DFT (LDA) run on Al₄MgZnO₈ (F-43m) finished: Al₂ZnO₄–Al₂MgO₄ mixing energy (Fd-3m endmembers as reference) = -1.620 meV per atom